[DFT-PBEsol] bare Si(100), with buckled dimers (p(2×2)), band of the rock of CH3 bonded to Si (mixed with the antisymmetric Si-C stretch of CH3 bonded to Si; the 2nd highest in wavenumber of 3 such; 2 modes per cell) at the reacting site after the step SiMe3(NMe2) → SiMe3* + NMe2*, 1.2 nm² cell (remark: the product may have lower forms): harmonic wavenumber (intensity-weighted mean) = 719 cm-1